DFT results

Si(100)-(2×1), with one H on each dimer atom, reaction Si-H* + MgCp2 → Si-Mg(C5H5)* + CpH (ligand exchange on a hydrogen-ended surface), 1.18 nm² cell; rev-vdW-DF2//r2SCAN+rVV10 (remark: not checked against measurements); activation barrier relative to the adsorbed state 1.24 eV; TS energy vs. separated reactants 0.77 eV; reverse barrier from the adsorbed products 0.59 eV; overall reaction barrier, maximum energy rise from any state to a subsequent state, including product desorption 1.24 eV
hydrogen-passivated silicon (001) 2×1 surface with one buried Ge atom just under the reaction site, reaction Si3H8(g) + H* → SiH3* + Si2H6(g) (exchange with a surface group; the molecule's Si atom gives one of its own H atoms to the leaving group, and takes the surface's) at a surface Si atom, 2.36 nm² surface cell; RPBE//r2SCAN+rVV10 (remark: not checked against measurements; a higher saddle may lie on the way; a lower path may exist); activation barrier relative to the adsorbed state 1.56 eV; TS energy vs. separated reactants 2.00 eV; reverse barrier from the adsorbed products 1.75 eV; overall reaction barrier, maximum energy rise from any state to a subsequent state, including product desorption 2.00 eV
a-Si3N4 with 4.3 NH2/nm² and 4.3 NH/nm², reaction N-H* + LaCp3 → N-La(C5H5)2* + CpH (LaCp3 = tris(cyclopentadienyl)lanthanum), 1.16 nm² supercell; optB88-vdW//r2SCAN+rVV10 (remark: r2SCAN+rVV10 missed its lab check on barriers; crowded by its periodic images; its edge-sharing tetrahedra may be unusually reactive; one patch of a glass that a learned potential made; the slab has a lower form); activation energy from the adsorbed state 0.97 eV; apparent activation energy relative to the separated reactants -0.77 eV
Ge(001)-(2×1):Cl surface, apart from the reacting sites, reaction PH3(g) → PH2* + H* (dissociative adsorption) at the two atoms of one dimer (bare Ge and bare Ge), 2.56 nm² surface cell; rev-vdW-DF2//r2SCAN+rVV10 (remark: r2SCAN+rVV10 missed its lab check on barriers); activation barrier relative to the adsorbed state 1.15 eV; TS energy vs. separated reactants -0.17 eV; barrier for the reverse reaction 1.18 eV
bare TiN(100), reaction [C2H3O2]* + Mo(NtBu)2(NMe2)2 → NMe2* + [C2H3O2]Mo(NtBu)2(NMe2)* (Mo(NtBu)2(NMe2)2 = bis(tert-butylimido)bis(dimethylamido)molybdenum) at a full inhibitor layer of acetic acid (bound by AcOH → C2H3O2* + ½ H2; 5.6 per nm²), 1.78 nm² cell; optB88-vdW//r2SCAN+rVV10 (remark: not checked against measurements; from a constrained structure, not a true saddle; its electronic state is in doubt); activation energy from the adsorbed state 3.99 eV
unmodified α-MoO3(010) surface, ligand transfer O* + Htfac → O-H* + tfac* (tfac = trifluoroacetylacetonate), which hands tfac to a top Mo atom (originally bonded to 6 O), 1.29 nm² surface cell; rev-vdW-DF2//r2SCAN+rVV10 (remark: not checked against measurements; a lower path may exist; the slab may be too thin); activation barrier relative to the adsorbed state 1.48 eV; E_TS relative to the separated reactants 1.17 eV; reverse activation barrier, E_a,rev 0.80 eV; effective barrier, defined as the largest rise from any state to a later state 1.48 eV
hydrogen-passivated silicon (001) 2×1 surface with one buried Sn atom just under the reaction site, reaction H* + H* → H2(g) (recombinative desorption) at the two atoms of one dimer (Si-H and Si-H), 2.36 nm² surface cell; HSE06-D3(BJ)//r2SCAN+rVV10 (remark: r2SCAN+rVV10 missed its lab check on barriers); E_a 2.57 eV; reverse barrier from the adsorbed products 0.53 eV
OH-terminated a-SiO2, 4.1 OH/nm², etch step (*O)2SiF2 + HF(g) + H2O(g) → (*O)SiF3 + *OH + H2O(g) (HF breaking the Si-O back bond, with H2O as the proton's relay; once the site has reacted with 1 HF), initial first coordination shell of one Si: F at 1.57, 1.57 Å and O at 1.61, 1.61 Å, in-plane cell area 1.45 nm²; r2SCAN+rVV10 (remark: this method missed its lab check on barriers; one patch of a glass that a learned potential made; one site of one small amorphous model; the surface is metastable, as it has a lower form); activation barrier relative to the adsorbed state 0.77 eV; E_TS relative to the separated reactants -0.64 eV; reverse barrier from the adsorbed products 0.78 eV